Calculated properties

PBEsol on HSE06 geometries predicts that aluminum-site indium in alpha-alumina in R$\bar{3}$c (charge +1, spin 1/2, about C1 symmetry, nucleus: Al with 6 O at 1.82 to 1.96 Å, 1.95 Å from the atom with the most spin) (remark: the sign means little, as η is near 1) has a ²⁷Al quadrupolar coupling constant of 3.17 MHz.
r²SCAN on HSE06 geometries gives a defect pair of a hydrogen interstitial and an aluminum-site vacancy in wurtzite aluminum nitride (charge 0, spin 1, about Cs symmetry, nucleus: Al with 4 N at 1.87 to 1.89 Å, 1.87 Å from the atom with the most spin, mean of 2 alike, the higher in isotropic coupling's size of 2 such) a ²⁷Al quadrupolar coupling constant of 2.47 MHz and a net spin within the atom's Voronoi cell of -0.002 electrons.